Within SCAN+rVV10, HfSnPtSe6 (P3m1) (remark: doubtful: it includes the strain energy of another functional's geometry) is found to have a formation energy of -0.77 eV/atom. Within DFT (LDA), W$_{2}$TiTe$_{6}$ (#187) (remark: doubtful: it includes the strain energy of another functional's geometry) is found to have a formation energy of -0.23 eV/atom. Within DFT (LDA), MoNi$_{2}$Ag (#123) (remark: doubtful: it includes the strain energy of another functional's geometry) is found to have a formation energy of 0.11 eV/atom. Within DFT-PBEsol, ZrPdAuTl (F-43m) is found to have a formation energy of -0.44 eV/atom. Hf$_{5}$Mn$_{4}$Cu (#123) was studied in DFT-PBEsol, where its formation energy equals -0.17 eV/atom. Within MACE-MPA-0 (machine-learned potential), Pb$_{4}$CdSe$_{5}$ (#139) is found to have a formation energy of -0.54 eV/atom. Y$_{3}$VCo$_{8}$ (#160) was studied in DFT-r2SCAN (remark: doubtful), where its formation energy equals -0.04 eV/atom. Cd$_{4}$Hg$_{2}$SeTe$_{5}$ (#8) was studied in DFT-PBEsol, where its formation energy equals -0.31 eV/atom.